First-principles data

formula; symmetry; system; method; remark; result
Ti3TaC2Si2; Pmm2; -; OFR2; doubtful: the average over energy may be far from the value at the Fermi level itself, and can even change the other way; density of states within about 0.2 eV of the Fermi level 0.530 states/eV per atom
Ga5N3P2; R3m; +3% biaxial strain parallel to (0001); BLYP; -; density of states within about 0.2 eV of the Fermi level 0.045 states/eV per atom
Al2TeSe; P-6m2; -; PET-OMat-S+D3(BJ) (machine-learned potential); -; volume 27.4 Å³/atom
Co2RuTa; I4/mmm; -1.6% biaxial strain parallel to (001); LDA (VWN); -; "density of states within about 0.2 eV of the Fermi level 0.856 states/eV per atom; mean Fermi velocity 3.011 10⁵ m/s"
AuCsBr2I; I4/mmm; -; GAM; -; mean electron mass 0.44 m_e
AlScMgTe4; I-4; ε_[110] = +1%, uniaxial; WC; -; calculated band gap 1.28 eV
ScCaRaPO6; F-43m; -; HSE06 hybrid DFT; -; calculated smallest direct gap 5.350 eV
MnCo2Ni; I-4m2; -; r2SCAN meta-GGA; doubtful; energy of formation -0.04 eV/atom